Crystal & Case & Method & Remark & Adsorbate formation energy averaged over the layer, 16.2 nm⁻², with the chemical potential set by N$_2$(g) [eV] \\
\hline
N/C49-TiSi$_2$(021) (atomic adlayer, Si-terminated substrate, a < c < b) & surface cell area 1.36 nm² & rev-vdW-DF2 & not checked against measurements; the surface itself rearranges; at best metastable in rev-vdW-DF2; may be far too high, as forms that rebuild the surface were set aside & -0.92 \\